First-principles data

A-lanthanum oxide, Co_La, charge 0, spin 2, about Cs symmetry, nucleus: O with 1 Co at 1.83 Å and 3 La at 2.54 to 2.61 Å, 1.83 Å from the atom with the most spin, mean of 2 alike by HSE06 → local p-channel spin population (PAW-sphere projection) 0.217 electrons
monoclinic hafnium oxide, (Zr_Hf + N_i) complex, charge +2, spin 1/2, about C1 symmetry, nucleus: N with 2 O at 1.35 to 1.36 Å, 1 Zr at 2.40 Å and 3 Hf at 2.59 to 2.93 Å, part of the defect and with the most spin by HSE06 → local p-channel spin population (PAW-sphere projection) 0.503 electrons
sapphire (alumina), (Hf_Al + La_Al) complex, charge +2, spin 1/2, about C1 symmetry, nucleus: O with 4 Al at 1.88 to 2.23 Å and 1 O at 2.08 Å, with the most spin by HSE06 → local p-channel spin population (PAW-sphere projection) 0.448 electrons
sinoite (disilicon dinitride oxide), (B_Si + O_N) complex, charge +1, spin 1/2, about C1 symmetry, nucleus: O with 2 Si at 1.61 to 1.66 Å, 2.73 Å from the atom with the most spin by HSE06 → local p-channel spin population (PAW-sphere projection) 0.018 electrons
HZO in No. 7, (C_O + Ti_Hf) complex, polar orthorhombic phase, Hf and Zr in alternate (001) planes, charge -1, spin 1/2, on the O site with 2 Hf and 1 Zr at a mean 2.11 Å, about C1 symmetry, nucleus: O with 2 Zr at 2.03 to 2.15 Å and 1 Hf at 2.11 Å, 2.93 Å from the atom with the most spin by HSE06 (remark: this charge is never the stable one) → local p-channel spin population (PAW-sphere projection) 0.013 electrons
α-gallium nitride, (Li_Ga + Zn_Ga) complex, charge -1, spin 1, about Cs symmetry, nucleus: N with 3 Ga at 1.95 Å and 1 Li at 2.28 Å, with the most spin by HSE06 → local p-channel spin population (PAW-sphere projection) 0.510 electrons
monoclinic IGZO in No. 10, (Li_Zn + F_i) complex, Ga and Zn ordered in rows, charge +1, spin 3/2, about C1 symmetry, nucleus: O with 1 Ga at 1.89 Å and 2 Zn at 2.00 to 2.02 Å, 5.77 Å from the atom with the most spin by HSE06 → local p-channel spin population (PAW-sphere projection) 0.410 electrons
argutite (germanium dioxide), Ru_Ge, charge 0, spin 1, about D2h symmetry, nucleus: O with 2 Ge at 1.86 to 1.90 Å and 1 Ru at 1.95 Å, 1.95 Å from the atom with the most spin, mean of 4 alike by HSE06 → local p-channel spin population (PAW-sphere projection) 0.057 electrons
monoclinic zirconia, (N_O + Sc_Zr) complex, charge +1, spin 1/2, on the O site with 3 Zr at a mean 2.09 Å, about C1 symmetry, nucleus: O with 1 N at 1.38 Å, 1 Sc at 2.27 Å and 2 Zr at 2.28 Å, 1.38 Å from the atom with the most spin by HSE06 → local p-channel spin population (PAW-sphere projection) 0.086 electrons
cubic yttrium oxide, (Ge_Y + V_Y) complex, charge -1, spin 1/2, on the Y site with 6 O at a mean 2.28 Å and the Y site with 6 O at a mean 2.28 Å, about C1 symmetry, nucleus: O with 1 Ge at 1.81 Å and 3 Y at 2.49 to 2.67 Å, 2.68 Å from the atom with the most spin by HSE06 (remark: this charge is never the stable one) → local p-channel spin population (PAW-sphere projection) 0.052 electrons
alpha-quartz SiO2 in P3221, Hf on Si's site next to S on O's site, charge -1, spin 1/2, about C1 symmetry, nucleus: O with 2 Si at 1.60 to 1.64 Å, 3.46 Å from the atom with the most spin by HSE06 (remark: this charge is never the stable one) → local p-channel spin population (PAW-sphere projection) 0.017 electrons
tetragonal strontium titanate in No. 140, Ag_Ti, charge 0, spin 1/2, about C1 symmetry, nucleus: O with 1 Ti at 1.85 Å, 1 Ag at 2.11 Å and 2 Sr at 2.58 to 2.64 Å, 2.11 Å from the atom with the most spin by HSE06 (remark: this charge is never the stable one; some of the distortion may be the host's own) → local p-channel spin population (PAW-sphere projection) 0.165 electrons
cubic magnesium oxide in No. 225, (Ga_Mg + Sc_Mg) complex, charge -1, spin 1/2, about C2v symmetry, nucleus: O with 5 Mg at 1.96 to 2.15 Å, 3.64 Å from the atom with the most spin, mean of 2 alike by HSE06 → local p-channel spin population (PAW-sphere projection) 0.010 electrons
w-aluminum nitride, (Li_Al + O_N) complex, charge 0, spin 1/2, about Cs symmetry, nucleus: N with 3 Al at 1.89 Å and 1 Li at 2.35 Å, with the most spin by HSE06 → local p-channel spin population (PAW-sphere projection) 0.482 electrons
zinc-blende boron nitride, (C_B + V_B) complex, charge +1, spin 3/2, about Cs symmetry, nucleus: N with 1 C at 1.45 Å and 2 B at 1.56 Å, 2.82 Å from the atom with the most spin by HSE06 → local p-channel spin population (PAW-sphere projection) 0.292 electrons
hafnon (hafnium silicate), (F_O + N_O) complex, charge -1, spin 1/2, about Cs symmetry, nucleus: O with 1 Si at 1.64 Å and 2 Hf at 2.07 to 2.34 Å, 2.88 Å from the atom with the most spin, mean of 2 alike by HSE06 (remark: this charge is never the stable one) → local p-channel spin population (PAW-sphere projection) 0.041 electrons